* CsTlIn2I4 (cesium thallium indium iodide) (space group P2/m, #10), Ba_Cs, 1 out of 4: DFT-HSE06 (remark: doubtful: the k-mesh, or the interpolation on it, may be too coarse) calculated max. energy gap near EF 2.608 eV
* intermetallic Ti2Ta3NbMo10 (space group Pmmm, #47): DFT-PBEsol average volume per atom 15.8 Å^3/atom
* TaIr (space group I41/amd): DFT-PBEsol density of states within about 0.2 eV of the Fermi energy 0.578 states/eV per atom, ⟨vF⟩ 4.777 10⁵ m/s, G_VRH 100.0 GPa, Young's modulus (Voigt–Reuss–Hill average) 269.8 GPa, C11 402.6 GPa, C12 298.9 GPa
* WMo4S4Se6 (space group Cm, #8), freestanding sheet, 2-layer slab: DFT-r2SCAN harmonic mean of the directional hole effective masses 1.211 m_e
* W4S7Te (space group Pm, #6), Se_S (site 7 of 7), 1 out of 28: r²SCAN+D3(BJ) cell parameter a 5.547 angstrom, b lattice parameter 3.214 angstrom, cell parameter along the c axis 12.83 angstrom, ⟨dNN⟩ (dopant site, 3-fold coordination) 2.529 angstrom, atomic volume change ΔΩ/Ω0 0.545 %
* RbK2TeH (space group P4/mmm): mBJ calculated max. energy gap near EF 4.056 eV, calculated E_LUMO − E_HOMO 4.056 eV
* intermetallic SrPt3 (space group C2/m, #12), Ag_Pt (site 2 of 3), 1 out of 27: DFT-HSE06 (remark: doubtful: it includes the strain energy of another functional's geometry) substitution energy E_sub 0.19 eV
* CsMnCl3 (cesium manganese chloride) (space group R3m, #160): DFT (LDA) calculated max. energy gap near EF 1.184 eV, calculated E_LUMO − E_HOMO 1.184 eV